N2H4 adsorbed on the Mo(321) surface precovered with 9.0 × 10^14 CO/cm², surface cell area 1.11 nm²
functional: rev-vdW-DF2
remark: the layer rearranges into a lower form than its reference; the layer has a lower arrangement that the search missed; the search may have missed a lower arrangement of the layer
minimum adsorbate–surface N–Mo distance: 2.29 Å
N–H bond length in the adsorbate: 1.03 Å
length of the N–N bond in the adsorbed state: 1.47 Å